ordered RbCuS0.5Se0.5 (Amm2) by HSE06 -> calculated E_g 2.7 eV
ordered In0.75Al0.25N (R3m) by HSE06 -> calculated E_g 1.1 eV
La4Al2O (I4/mmm), on the lattice of La4Ga2O by HSE03 -> calculated E_g 0.0 eV
SnCd5Se5Te (P3m1) by HSE06 -> calculated E_g 0.0 eV
HfTiTaSn (P4mm) by SOGGA -> calculated E_g 0.0 eV
KLaSe2 (P-3m1) by r2SCAN -> calculated E_g 2.7 eV
BaIrF6 (R-3m), +1.5% biaxial strain in the (11-20) plane, other dimensions held by r2SCAN (remark: doubtful: the cells may be in different spin or electronic states, so their differences needn't come from the stated change) -> calculated E_g 0.5 eV
LiIrSe2 (P-3m1) by TASK -> calculated E_g 1.4 eV